Computed values

PaOAt₃ (space group C2/m) by r2SCAN+rVV10 → average net Bader charge per Pa atom 2.41 e, average net Bader charge per O atom -1.23 e, average net Bader charge per At atom -0.39 e
Sr₂VCl₆ (space group P2₁/c) by r2SCAN+U+rVV10 → magnitude of the V quadrupole coupling constant 1.77 MHz, highest pure quadrupole resonance frequency of vanadium 0.353 MHz
PaOCl (space group C2/m) by r2SCAN+rVV10 → hole DOS mass m_dh 13 mₑ, effective density of states in the valence band at 300 K 1.2e+21 cm⁻³, energy offset ΔE to the next same-spin valence band 0.00 eV
PbMnCl5 (space group C2/c) by r2SCAN+U+rVV10 → principal component of the electric field gradient at the lead site 22.9 ×10²¹ V/m², lead electric field gradient (EFG) asymmetry parameter 0.91, principal component of the electric field gradient at the manganese site -0.90 ×10²¹ V/m², manganese electric field gradient (EFG) asymmetry parameter 0.66, magnitude of the Mn quadrupole coupling constant 7.17 MHz, highest pure quadrupole resonance frequency of manganese 2.01 MHz
Ti₂TaMo (space group F-43m) by r²SCAN → volume 17 A^3/atom
beta-OsP4 (space group P-1) by r²SCAN → elastic constant C24 1.5 GPa, elastic constant C25 6.3 GPa, elastic constant C26 -18.4 GPa, elastic constant C34 8.9 GPa, elastic constant C35 -1.1 GPa, elastic constant C36 23.5 GPa
suzukiite (BaVSi₂O₇) by r2SCAN+U → average net Bader charge per Ba atom 1.66 e, average net Bader charge per V atom 2.14 e, average net Bader charge per Si atom 3.34 e, average net Bader charge per O atom -1.50 e
Cu₃Ga (space group Imm2) by r²SCAN → CIELAB lightness 82, CIELAB a* (+ red, − green) 10, CIELAB yellow-blue coordinate b* 2, chroma (C*_ab) 10
Ni₂SnTe₂ (space group P6₃/mmc) by r2SCAN+rVV10 → B_0 58 GPa
CsRb₂PuCl₅ (space group Immm) by r2SCAN+U → magnitude of m_s(Pu) with SOC 5.22 μ_B, net spin magnetisation including spin-orbit coupling 5.86 μB per formula unit
La2Ag3Sn6 (space group Cmcm) by r²SCAN → resistivity × MFP, worst axis 41.0 ×10⁻¹⁶ Ω m²
CaMg₈Ni₄ (space group I4/mmm) by r²SCAN → magnitude of the Ni quadrupole coupling constant 14.4 MHz, highest pure quadrupole resonance frequency of nickel 7.23 MHz
HfNi₇ (space group Fm-3m) by r²SCAN → volume 12 A^3/atom
BaAg₂SnTe₄ (space group I222) by r2SCAN+rVV10 → dip position in the reflection spectrum 430 nm, reflectance R(λ_dip) 32 %
HfGeTe₃ (space group Pnma) by r2SCAN+rVV10 → elastic constant C44 12.2 GPa, elastic constant C55 11.7 GPa, elastic constant C66 25.4 GPa
CaRhIrP₂ (space group C2/m) by r²SCAN → CIELAB lightness 70, CIELAB a* (+ red, − green) 0.00, CIELAB yellow-blue coordinate b* -3, chroma (C*_ab) 3
LaAgGa (space group Pmma) by r²SCAN → occupation n_4s per Ga atom 1.1, occupied Ga 4s band center relative to the Fermi level -6.49 eV, occupation n_4p per Ga atom 2.2, occupied Ga 4p band center relative to the Fermi level -2.14 eV
La₂Cu₂GeSi (space group P-6m2) by r²SCAN → volume-normalized absorption cross section of a small nanosphere in water (400–700 nm) 15 μm²/μm³, volume-normalized absorption cross section of a small nanosphere in water (700–1350 nm) 5.8 μm²/μm³
Co₄Ga₃Ge (space group P4/mmm) by r²SCAN → average net Bader charge per Co atom -0.27 e, average net Bader charge per Ga atom 0.33 e, average net Bader charge per Ge atom 0.11 e
Ba₃Cu₂O₄F₂ (space group I4/mmm) by r2SCAN+U → energy above the hull (EAH) 20 meV atom⁻¹, crystal density 6.17 g/cm³
thallium trichlorostannate (space group Cmcm) by r2SCAN+rVV10 → electron effective mass m_e* along the a direction 0.29 mₑ, conduction-band effective mass along b 0.55 mₑ, conduction-band effective mass along c 1.4 mₑ
La₆RuRh (space group R-3) by r²SCAN → magnitude of the Ru quadrupole coupling constant 0.954 MHz, highest pure quadrupole resonance frequency of ruthenium 0.286 MHz, principal component of the electric field gradient at the rhodium site 0.55 ×10²¹ V/m², rhodium electric field gradient (EFG) asymmetry parameter 0.00
Ca₆Se₅S (space group C2/m) by r2SCAN+rVV10 shifted to the HSE06 gap → long-wavelength index of refraction 2.23, high-frequency dielectric constant ε_∞ 4.96, 589 nm refractive index 2.33, double refraction at long wavelengths 0.000, Δn at 589 nm 0.000, Abbe number 17
Sc₆SbS₅ (space group C2/m) by r²SCAN → reflectivity at 450 nm 27 %, reflectivity at 550 nm 20 %, reflectivity at 633 nm 37 %, reflectivity at 650 nm 41 %
CoNiPt₆ (space group P4/mmm) by r²SCAN → occupation n_3d per Co atom 7.5, occupied Co 3d band center relative to the Fermi level -2.75 eV, occupation n_3d per Ni atom 8.7, occupied Ni 3d band center relative to the Fermi level -1.83 eV, occupation n_5d per Pt atom 8.9, occupied Pt 5d band center relative to the Fermi level -3.64 eV
C₁₄H₁₂N₂O₅ (space group P-1) by HSE → theoretical electronic band gap 3.1 eV
CsAgNpCl6 (space group Imma) by r2SCAN+U → energy above the hull (EAH) 78 meV atom⁻¹, crystal density 3.55 g/cm³
Ca2CuNSe (space group P4/mmm) by r²SCAN → elastic constant C11 138 GPa, elastic constant C12 44.7 GPa, elastic constant C13 36.6 GPa, elastic constant C33 230 GPa, elastic constant C44 33.3 GPa, elastic constant C66 59.9 GPa
Sr₅V₂N₆ (space group C2/c) by r²SCAN → shear modulus G 38.9 GPa, Young modulus 101 GPa, Poisson's ratio σ 0.30, crystal density 4.59 g/cm³, inverse volume compressibility 84.0 GPa, universal anisotropy index A^U 0.51
Ca2BiIrO6 (space group R-3) by r²SCAN → E_f -1.9 eV atom⁻¹
C₆H₄F₃N (space group P2₁2₁2₁) by r2SCAN+rVV10 → principal component of the electric field gradient at the nitrogen site -8.70 ×10²¹ V/m², nitrogen electric field gradient (EFG) asymmetry parameter 0.37, magnitude of the N quadrupole coupling constant 4.30 MHz, highest pure quadrupole resonance frequency of nitrogen 3.62 MHz
SrRhP (space group P2₁/c) by r²SCAN → volume 22 A^3/atom